Simulation summary

[HSE06] Sc₂HfNbGe₂ (P4̄m2, #115): bulk modulus = 113 GPa
[r²SCAN] Ba4Pd4Te3Se (Imm2), +3% biaxial strain in the (010) plane, other dimensions held: energy relative to the unstrained cell = 23.86 meV/atom, mean in-plane stress, positive in tension = 4.121 GPa
[GGA-PBEsol] La₂AgSi (Fm3̄m, #225): bulk modulus = 64 GPa
[HSE06] HfTiMoZn (F-43m) (remark: without LO-TO splitting): highest zone-center phonon = 219 cm-1
[r²SCAN] 3R-TaSe₂, sheared by +4.5% between the [11̄00] and [112̄0] axes: density of states within about 0.2 eV of the Fermi level = 0.751 states/eV per atom, mean Fermi velocity = 2.769 10⁵ m/s
[SevenNet-l3i5 (machine-learned potential)] SrMgGaAl₂ (Imm2, #44): lowest optical phonon at the zone centre (negative if imaginary) = 82.32 cm⁻¹
[GGA-PBEsol] B2NP (Pmn21): shear modulus (Hill average) = 205.1 GPa, Young's modulus (Hill average) = 473.6 GPa, Poisson's ratio (Hill average) = 0.154, Vickers hardness (empirical estimate) = 30.97 GPa, longitudinal speed of sound in a polycrystal = 12.46 km/s
[r²SCAN] NiVF₆ (R3̄, #148), using the NiWF₆ cell parameters (remark: doubtful: the run may have ended in a false, metastable or unconverged electronic or spin state; without LO-TO splitting): highest zone-center phonon = 626 cm-1
[MS1] ZrMo₂Se₈ (P3̄m1, #164) (remark: doubtful: it includes the strain energy of another functional's geometry): formation energy = -0.2 eV/atom
[GW (G₀W₀@r²SCAN)] NaN₃ (C2/m, #12): calculated smallest direct gap = 8.306 eV
[HSE06] Ni2CuGa (P4/mmm), +4.5% shear strain between [110] and [001]: calculated band gap = 0.0 eV
[r²SCAN] Ba8SbP3 (Amm2): volume = 38 Å³/atom